DFT results

r²SCAN+rVV10 gives a polar Pca2_1 Hf$_{0.5}$Zr$_{0.5}$O$_{2}$(111) slab between the (0001) faces of two ruthenium electrodes shorted together (6 cation planes thick, ordered alloy, hcp Ru strained to fit the film, abrupt single-domain model, polarization counted from cubic fluorite, with 1/4 O added for each outermost cation at its top interface, polarized toward the top interface, at the interface that the polarization points toward) (remark: not checked against measurements) a d$_{int}$ (last cation plane of the film to first plane of the electrode) of 2.90 Å, an interface-plane rumpling on the electrode side of 0.16 Å, a Bader charge per unit area of the electrode half nearer the interface of 1.27 e/nm², a mean Bader charge q$_{Bader}$ of the film's outermost O of -1.25 e and a height of the film's outermost O atom relative to its last cation plane of 1.37 Å. r²SCAN+rVV10 predicts that (001)-oriented polar orthorhombic Hf$_{0.5}$Zr$_{0.5}$O$_{2}$ (space group Pca2_1) between short-circuited titanium-terminated TiN(111) electrodes (8 cation planes thick, ordered alloy, rock-salt TiN strained to fit the film, abrupt single-domain model, polarization counted from cubic fluorite, with 1 O added for each outermost cation at its top interface, polarized toward the top interface, at the interface that the polarization points toward) (remark: not checked against measurements; the film reconstructed here) has a d$_{int}$ (last cation plane of the film to first plane of the electrode) of 2.76 Å, an interface-plane rumpling on the electrode side of 0.29 Å, a Bader charge per unit area of the electrode half nearer the interface of 9.37 e/nm², a mean Bader charge q$_{Bader}$ of the film's outermost O of -1.33 e and a height of the film's outermost O atom relative to its last cation plane of 1.59 Å. r²SCAN+rVV10 gives a Pca2_1 Hf$_{0.5}$Zr$_{0.5}$O$_{2}$(111) ferroelectric capacitor with Ir(111) electrodes under short-circuit boundary conditions (6 cation planes thick, ordered alloy, fcc Ir strained to fit the film, abrupt single-domain model, polarization counted from cubic fluorite, at the interface that the polarization points away from) (remark: not checked against measurements) a d$_{int}$ (last cation plane of the film to first plane of the electrode) of 2.95 Å, an interface-plane rumpling on the electrode side of 0.16 Å, a Bader charge per unit area of the electrode half nearer the interface of 0.71 e/nm², a mean Bader charge q$_{Bader}$ of the film's outermost O of -1.21 e and a height of the film's outermost O atom relative to its last cation plane of 1.02 Å. r²SCAN+rVV10 gives a shorted capacitor of tetragonal (P4mm) BaTiO3 (001) between SrO-ended SrRuO3(001) electrodes (17 cation planes thick, ending in TiO2, cubic perovskite SrRuO3 strained to fit the film, abrupt single-domain model, with Zr in place of all the outermost cations at its top interface, polarized toward the top interface, at the interface that the polarization points toward) (remark: not checked against measurements) a d$_{int}$ (last cation plane of the film to first plane of the electrode) of 2.12 Å, an interface-plane rumpling on the electrode side of 0.19 Å, a Bader charge per unit area of the electrode half nearer the interface of -0.28 e/nm², a mean Bader charge q$_{Bader}$ of the film's outermost O of -1.38 e and a height of the film's outermost O atom relative to its last cation plane of -0.20 Å. r²SCAN+rVV10 predicts that a polar Pca2_1 Hf$_{0.5}$Zr$_{0.5}$O$_{2}$(001) slab between the (110) faces of two tungsten electrodes shorted together (8 cation planes thick, ordered alloy, bcc W strained to fit the film, abrupt single-domain model, polarization counted from cubic fluorite, with 1/2 H added for each outermost cation at its top interface, polarized away from the top interface, at the interface that the polarization points toward) (remark: not checked against measurements) has a d$_{int}$ (last cation plane of the film to first plane of the electrode) of 2.56 Å, an interface-plane rumpling on the electrode side of 0.35 Å, a Bader charge per unit area of the electrode half nearer the interface of -0.07 e/nm², a mean Bader charge q$_{Bader}$ of the film's outermost O of -1.26 e and a height of the film's outermost O atom relative to its last cation plane of 0.91 Å. r²SCAN+rVV10 predicts that a shorted capacitor of polar (Pca21) Hf0.5Zr0.5O2 (001) between Pt(111) electrodes (8 cation planes thick, ordered alloy, fcc Pt strained to fit the film, abrupt single-domain model, polarization counted from cubic fluorite, at the interface that the polarization points away from) (remark: not checked against measurements; the electrode is strained by up to 5.7%; an electrode reconstructed) has a d$_{int}$ (last cation plane of the film to first plane of the electrode) of 3.13 Å, an interface-plane rumpling on the electrode side of 0.08 Å, a Bader charge per unit area of the electrode half nearer the interface of 0.96 e/nm², a mean Bader charge q$_{Bader}$ of the film's outermost O of -1.11 e and a height of the film's outermost O atom relative to its last cation plane of 1.18 Å. r²SCAN+rVV10 gives a shorted capacitor of wurtzite AlN (0001) between Rh(001) electrodes (8 cation planes thick, fcc Rh strained to fit the film, abrupt single-domain model, at the interface that the polarization points toward) (remark: not checked against measurements) a d$_{int}$ (last cation plane of the film to first plane of the electrode) of 2.24 Å, an interface-plane rumpling on the electrode side of 0.08 Å, a Bader charge per unit area of the electrode half nearer the interface of -6.02 e/nm², a mean Bader charge q$_{Bader}$ of the film's outermost N of -2.35 e and a height of the film's outermost N atom relative to its last cation plane of -0.60 Å. r²SCAN+rVV10 gives a shorted capacitor of monoclinic (P21/c) HfO2 (001) between Mo(110) electrodes (8 cation planes thick, clamped to the polar phase's lattice, twofold axis a along the polar phase's long axis, bcc Mo strained to fit the film, abrupt single-domain model, at the narrower of its two interfaces) (remark: not checked against measurements) a d$_{int}$ (last cation plane of the film to first plane of the electrode) of 2.77 Å, an interface-plane rumpling on the electrode side of 0.30 Å, a Bader charge per unit area of the electrode half nearer the interface of 1.43 e/nm², a mean Bader charge q$_{Bader}$ of the film's outermost O of -1.27 e and a height of the film's outermost O atom relative to its last cation plane of 1.25 Å. r²SCAN+rVV10 predicts that a short-circuited metal-ferroelectric-metal capacitor with (001)-oriented Pca21 HfO$_{2}$ and RuAl(110) electrodes (8 cation planes thick, CsCl-type RuAl strained to fit the film, abrupt single-domain model, polarization counted from cubic fluorite, at the interface that the polarization points away from) (remark: not checked against measurements) has a d$_{int}$ (last cation plane of the film to first plane of the electrode) of 2.75 Å, an interface-plane rumpling on the electrode side of 0.40 Å, a Bader charge per unit area of the electrode half nearer the interface of 4.39 e/nm², a mean Bader charge q$_{Bader}$ of the film's outermost O of -1.40 e and a height of the film's outermost O atom relative to its last cation plane of 1.74 Å. r²SCAN+rVV10 gives a wurtzite-phase Al$_{0.67}$Sc$_{0.33}$N (0001) layer between two grounded Al-terminated RhAl (001) contacts (8 cation planes thick, ordered alloy with zigzag chains of the rarer cation, CsCl-type RhAl strained to fit the film, abrupt single-domain model, at the interface that the polarization points toward) (remark: not checked against measurements; the electrode is strained by up to 5.3%) a d$_{int}$ (last cation plane of the film to first plane of the electrode) of 2.75 Å, an interface-plane rumpling on the electrode side of 0.16 Å, a Bader charge per unit area of the electrode half nearer the interface of -3.52 e/nm², a mean Bader charge q$_{Bader}$ of the film's outermost N of -2.23 e and a height of the film's outermost N atom relative to its last cation plane of -0.49 Å. r²SCAN+rVV10 gives a short-circuited SrMoO$_{3}$/BaTiO$_{3}$/SrMoO$_{3}$ (001) capacitor with a tetragonal P4mm film and MoO$_{2}$-terminated electrodes (17 cation planes thick, ending in BaO, cubic perovskite SrMoO3 strained to fit the film, abrupt single-domain model, at the interface that the polarization points away from) (remark: not checked against measurements) a d$_{int}$ (last cation plane of the film to first plane of the electrode) of 2.15 Å, an interface-plane rumpling on the electrode side of 0.06 Å, a Bader charge per unit area of the electrode half nearer the interface of -0.26 e/nm², a mean Bader charge q$_{Bader}$ of the film's outermost O of -1.24 e and a height of the film's outermost O atom relative to its last cation plane of 0.11 Å. r²SCAN+rVV10 gives a shorted capacitor of polar (Pca21) ZrO2 (001) between Ag(111) electrodes (8 cation planes thick, fcc Ag strained to fit the film, abrupt single-domain model, polarization counted from cubic fluorite, at the interface that the polarization points away from) (remark: not checked against measurements; the electrode is strained by up to 5.3%; the film reconstructed here) a d$_{int}$ (last cation plane of the film to first plane of the electrode) of 3.20 Å, an interface-plane rumpling on the electrode side of 0.33 Å, a Bader charge per unit area of the electrode half nearer the interface of 2.19 e/nm², a mean Bader charge q$_{Bader}$ of the film's outermost O of -1.26 e and a height of the film's outermost O atom relative to its last cation plane of 1.35 Å. r²SCAN+rVV10 gives a parallel-plate capacitor of wurtzite-type ZnO(0001) with both Al(111) plates grounded (8 cation planes thick, fcc Al strained to fit the film, single domain, at the interface that the polarization points toward) (remark: not checked against measurements; an electrode reconstructed; an interface reacted; the film reconstructed here) a d$_{int}$ (last cation plane of the film to first plane of the electrode) of 2.89 Å, an interface-plane rumpling on the electrode side of 1.64 Å, a Bader charge per unit area of the electrode half nearer the interface of 21.64 e/nm², a mean Bader charge q$_{Bader}$ of the film's outermost O of -1.75 e and a height of the film's outermost O atom relative to its last cation plane of 3.03 Å. r²SCAN+rVV10 predicts that a parallel-plate capacitor of wurtzite-type Al$_{0.67}$Sc$_{0.33}$N(0001) with both Pt(111) plates grounded (8 cation planes thick, ordered alloy with zigzag chains of the rarer cation, fcc Pt strained to fit the film, abrupt single-domain model, with 1/3 H added for each outermost cation at its top interface, polarized away from the top interface, at the interface that the polarization points toward) (remark: not checked against measurements) has a d$_{int}$ (last cation plane of the film to first plane of the electrode) of 2.41 Å, an interface-plane rumpling on the electrode side of 0.10 Å, a Bader charge per unit area of the electrode half nearer the interface of -5.29 e/nm², a mean Bader charge q$_{Bader}$ of the film's outermost N of -2.18 e and a height of the film's outermost N atom relative to its last cation plane of -0.44 Å. r²SCAN+rVV10 predicts that a polar tetragonal (P4mm) PbTiO$_{3}$(001) slab between the (001) faces of two short-circuited platinum electrodes (17 cation planes thick, ending in PbO, fcc Pt strained to fit the film, abrupt single-domain model, with La in place of all the outermost cations at its top interface, polarized away from the top interface, at the interface that the polarization points toward) (remark: not checked against measurements) has a d$_{int}$ (last cation plane of the film to first plane of the electrode) of 2.68 Å, an interface-plane rumpling on the electrode side of 0.01 Å, a Bader charge per unit area of the electrode half nearer the interface of -2.02 e/nm², a mean Bader charge q$_{Bader}$ of the film's outermost O of -1.16 e and a height of the film's outermost O atom relative to its last cation plane of -0.43 Å. r²SCAN+rVV10 gives a wurtzite-phase Al$_{0.67}$Sc$_{0.33}$N (0001) layer between two grounded Ru-terminated RuAl (001) contacts (8 cation planes thick, ordered alloy with zigzag chains of the rarer cation, CsCl-type RuAl strained to fit the film, abrupt single-domain model, at the interface that the polarization points away from) (remark: not checked against measurements; the electrode is strained by up to 5.5%) a d$_{int}$ (last cation plane of the film to first plane of the electrode) of 2.38 Å, an interface-plane rumpling on the electrode side of 0.22 Å, a Bader charge per unit area of the electrode half nearer the interface of 1.69 e/nm², a mean Bader charge q$_{Bader}$ of the film's outermost N of -1.91 e and a height of the film's outermost N atom relative to its last cation plane of 0.70 Å. r²SCAN+rVV10 predicts that a shorted capacitor of tetragonal (P4mm) BaTiO3 (001) between Cr(001) electrodes (16 cation planes thick, ending in TiO2 below and BaO above, bcc Cr strained to fit the film, single domain, polarized away from the top interface, reached by spontaneous reversal from the opposite polarity, at the interface that the polarization points away from) (remark: not checked against measurements) has a d$_{int}$ (last cation plane of the film to first plane of the electrode) of 2.56 Å, an interface-plane rumpling on the electrode side of 0.40 Å, a Bader charge per unit area of the electrode half nearer the interface of 2.02 e/nm², a mean Bader charge q$_{Bader}$ of the film's outermost O of -1.25 e and a height of the film's outermost O atom relative to its last cation plane of 0.61 Å. r²SCAN+rVV10 gives a short-circuited SrRuO$_{3}$/KNbO$_{3}$/SrRuO$_{3}$ (001) capacitor with a tetragonal P4mm film and RuO$_{2}$-terminated electrodes (17 cation planes thick, ending in KO, cubic perovskite SrRuO3 strained to fit the film, abrupt single-domain model, at the interface that the polarization points away from) (remark: not checked against measurements) a d$_{int}$ (last cation plane of the film to first plane of the electrode) of 2.00 Å, an interface-plane rumpling on the electrode side of 0.15 Å, a Bader charge per unit area of the electrode half nearer the interface of 0.58 e/nm², a mean Bader charge q$_{Bader}$ of the film's outermost O of -1.02 e and a height of the film's outermost O atom relative to its last cation plane of 0.02 Å. r²SCAN+rVV10 predicts that a short-circuited TiN(001)/BaTiO$_{3}$(001)/TiN(001) heterostructure with BaTiO$_{3}$ in the tetragonal P4mm phase (16 cation planes thick, ending in TiO2 below and BaO above, rock-salt TiN strained to fit the film, abrupt single-domain model, polarized toward the top interface, at the interface that the polarization points toward) (remark: not checked against measurements; the electrode is strained by up to 6.1%) has a d$_{int}$ (last cation plane of the film to first plane of the electrode) of 2.90 Å, an interface-plane rumpling on the electrode side of 0.37 Å, a Bader charge per unit area of the electrode half nearer the interface of -0.52 e/nm², a mean Bader charge q$_{Bader}$ of the film's outermost O of -1.28 e and a height of the film's outermost O atom relative to its last cation plane of -0.01 Å. r²SCAN+rVV10 predicts that a short-circuited SrNbO$_{3}$/PbTiO$_{3}$/SrNbO$_{3}$ (001) capacitor with a tetragonal P4mm film and SrO-terminated electrodes (17 cation planes thick, ending in TiO2, cubic perovskite SrNbO3 strained to fit the film, abrupt single-domain model, at the interface that the polarization points toward) (remark: not checked against measurements) has a d$_{int}$ (last cation plane of the film to first plane of the electrode) of 1.93 Å, an interface-plane rumpling on the electrode side of 0.16 Å, a Bader charge per unit area of the electrode half nearer the interface of 2.17 e/nm², a mean Bader charge q$_{Bader}$ of the film's outermost O of -1.31 e and a height of the film's outermost O atom relative to its last cation plane of 0.04 Å. r²SCAN+rVV10 predicts that a polar Pca2_1 Hf$_{0.5}$Zr$_{0.5}$O$_{2}$(111) slab between the (0001) faces of two titanium electrodes shorted together (6 cation planes thick, ordered alloy, hcp Ti strained to fit the film, abrupt single-domain model, polarization counted from cubic fluorite, at the interface that the polarization points toward) (remark: not checked against measurements; the electrode is strained by up to 7.9%; an electrode reconstructed) has a d$_{int}$ (last cation plane of the film to first plane of the electrode) of 2.70 Å, an interface-plane rumpling on the electrode side of 1.62 Å, a Bader charge per unit area of the electrode half nearer the interface of 4.30 e/nm², a mean Bader charge q$_{Bader}$ of the film's outermost O of -1.40 e and a height of the film's outermost O atom relative to its last cation plane of 1.52 Å. r²SCAN+rVV10 predicts that a tetragonal P4mm PbTiO$_{3}$(001) slab between two Rh-terminated RhAl(001) contacts held at the same potential (17 cation planes thick, ending in PbO, CsCl-type RhAl strained to fit the film, abrupt single-domain model, at the interface that the polarization points away from) (remark: not checked against measurements; the electrode is strained by up to 7.8%) has a d$_{int}$ (last cation plane of the film to first plane of the electrode) of 2.58 Å, an interface-plane rumpling on the electrode side of 0.19 Å, a Bader charge per unit area of the electrode half nearer the interface of 1.69 e/nm², a mean Bader charge q$_{Bader}$ of the film's outermost O of -1.09 e and a height of the film's outermost O atom relative to its last cation plane of 0.53 Å. r²SCAN+rVV10 gives a shorted capacitor of polar (Pca21) HfO2 (001) between Ti(0001) electrodes (8 cation planes thick, hcp Ti strained to fit the film, abrupt single-domain model, polarization counted from cubic fluorite, at the interface that the polarization points away from) (remark: not checked against measurements) a d$_{int}$ (last cation plane of the film to first plane of the electrode) of 2.74 Å, an interface-plane rumpling on the electrode side of 0.28 Å, a Bader charge per unit area of the electrode half nearer the interface of 6.07 e/nm², a mean Bader charge q$_{Bader}$ of the film's outermost O of -1.38 e and a height of the film's outermost O atom relative to its last cation plane of 1.69 Å. r²SCAN+rVV10 predicts that a parallel-plate capacitor of wurtzite-type Ga$_{0.67}$Sc$_{0.33}$N(0001) with both Pt(111) plates grounded (8 cation planes thick, ordered alloy with zigzag chains of the rarer cation, fcc Pt strained to fit the film, abrupt single-domain model, at the interface that the polarization points toward) (remark: not checked against measurements) has a d$_{int}$ (last cation plane of the film to first plane of the electrode) of 2.40 Å, an interface-plane rumpling on the electrode side of 0.10 Å, a Bader charge per unit area of the electrode half nearer the interface of -3.73 e/nm², a mean Bader charge q$_{Bader}$ of the film's outermost N of -1.63 e and a height of the film's outermost N atom relative to its last cation plane of -0.58 Å. r²SCAN+rVV10 predicts that the short-circuited VN/o-HfO$_{2}$/VN heterostructure (polar Pca2_1 phase, V-terminated electrodes, all layers (111)-oriented) (6 cation planes thick, rock-salt VN strained to fit the film, abrupt single-domain model, polarization counted from cubic fluorite, at the interface that the polarization points toward) (remark: not checked against measurements; the electrode is strained by up to 7.3%; an electrode reconstructed) has a d$_{int}$ (last cation plane of the film to first plane of the electrode) of 2.57 Å, an interface-plane rumpling on the electrode side of 0.27 Å, a Bader charge per unit area of the electrode half nearer the interface of 2.27 e/nm², a mean Bader charge q$_{Bader}$ of the film's outermost O of -1.37 e and a height of the film's outermost O atom relative to its last cation plane of 1.16 Å. r²SCAN+rVV10 gives a wurtzite-phase GaN (0001) layer between two grounded N-terminated TaN (111) contacts (8 cation planes thick, rock-salt TaN strained to fit the film, abrupt single-domain model, at the interface that the polarization points away from) (remark: not checked against measurements; an electrode reconstructed) a d$_{int}$ (last cation plane of the film to first plane of the electrode) of 2.61 Å, an interface-plane rumpling on the electrode side of 0.00 Å, a Bader charge per unit area of the electrode half nearer the interface of 2.85 e/nm², a mean Bader charge q$_{Bader}$ of the film's outermost N of -1.58 e and a height of the film's outermost N atom relative to its last cation plane of 0.66 Å. r²SCAN+rVV10 gives a wurtzite-phase ZnO (0001) layer between two grounded Nb-terminated NbN (111) contacts (8 cation planes thick, rock-salt NbN strained to fit the film, single domain, at the interface that the polarization points toward) (remark: not checked against measurements; an interface reacted; the film reconstructed here) a d$_{int}$ (last cation plane of the film to first plane of the electrode) of 3.14 Å, an interface-plane rumpling on the electrode side of 0.00 Å, a Bader charge per unit area of the electrode half nearer the interface of 11.13 e/nm², a mean Bader charge q$_{Bader}$ of the film's outermost O of -1.33 e and a height of the film's outermost O atom relative to its last cation plane of 1.99 Å. r²SCAN+rVV10 predicts that a polar Pca2_1 ZrO$_{2}$(001) slab between the (0001) faces of two ruthenium electrodes shorted together (8 cation planes thick, hcp Ru strained to fit the film, abrupt single-domain model, polarization counted from cubic fluorite, at the interface that the polarization points away from) (remark: not checked against measurements; the electrode is strained by up to 5.5%) has a d$_{int}$ (last cation plane of the film to first plane of the electrode) of 3.04 Å, an interface-plane rumpling on the electrode side of 0.14 Å, a Bader charge per unit area of the electrode half nearer the interface of 1.96 e/nm², a mean Bader charge q$_{Bader}$ of the film's outermost O of -1.20 e and a height of the film's outermost O atom relative to its last cation plane of 1.33 Å. r²SCAN+rVV10 gives a short-circuited metal-ferroelectric-metal capacitor with (001)-oriented Pca21 Hf$_{0.5}$Zr$_{0.5}$O$_{2}$ and RuAl(110) electrodes (6 cation planes thick, ordered alloy, CsCl-type RuAl strained to fit the film, abrupt single-domain model, polarization counted from cubic fluorite, at the interface that the polarization points toward) (remark: not checked against measurements; the film reconstructed here) a d$_{int}$ (last cation plane of the film to first plane of the electrode) of 2.42 Å, an interface-plane rumpling on the electrode side of 0.53 Å, a Bader charge per unit area of the electrode half nearer the interface of 0.57 e/nm², a mean Bader charge q$_{Bader}$ of the film's outermost O of -1.37 e and a height of the film's outermost O atom relative to its last cation plane of 0.91 Å. r²SCAN+rVV10 gives a short-circuited SrRuO$_{3}$/PbTiO$_{3}$/SrRuO$_{3}$ (001) capacitor with a tetragonal P4mm film and RuO$_{2}$-terminated electrodes (25 cation planes thick, ending in PbO, cubic perovskite SrRuO3 strained to fit the film, abrupt single-domain model, at the interface that the polarization points away from) (remark: not checked against measurements) a d$_{int}$ (last cation plane of the film to first plane of the electrode) of 2.36 Å, an interface-plane rumpling on the electrode side of 0.12 Å, a Bader charge per unit area of the electrode half nearer the interface of 0.30 e/nm², a mean Bader charge q$_{Bader}$ of the film's outermost O of -1.07 e and a height of the film's outermost O atom relative to its last cation plane of 0.36 Å. r²SCAN+rVV10 gives (001)-oriented polar orthorhombic HfO$_{2}$ (space group Pca2_1) between short-circuited tungsten-terminated WN(0001) electrodes (8 cation planes thick, NiAs-type WN strained to fit the film, abrupt single-domain model, polarization counted from cubic fluorite, at the interface that the polarization points away from) (remark: not checked against measurements; the electrode is strained by up to 6.7%) a d$_{int}$ (last cation plane of the film to first plane of the electrode) of 2.70 Å, an interface-plane rumpling on the electrode side of 0.30 Å, a Bader charge per unit area of the electrode half nearer the interface of 3.75 e/nm², a mean Bader charge q$_{Bader}$ of the film's outermost O of -1.27 e and a height of the film's outermost O atom relative to its last cation plane of 1.80 Å. r²SCAN+rVV10 predicts that (001)-oriented polar orthorhombic Hf$_{0.5}$Zr$_{0.5}$O$_{2}$ (space group Pca2_1) between short-circuited oxygen-terminated RuO$_{2}$(100) electrodes (4 cation planes thick, ordered alloy, rutile RuO2 strained to fit the film, abrupt single-domain model, polarization counted from cubic fluorite, polarity named as it started, at the interface that the polarization points away from) (remark: not checked against measurements; the film distorted out of its phase; the film reconstructed here) has a d$_{int}$ (last cation plane of the film to first plane of the electrode) of 1.64 Å, an interface-plane rumpling on the electrode side of 0.38 Å, a Bader charge per unit area of the electrode half nearer the interface of -1.30 e/nm², a mean Bader charge q$_{Bader}$ of the film's outermost O of -1.10 e and a height of the film's outermost O atom relative to its last cation plane of 1.40 Å.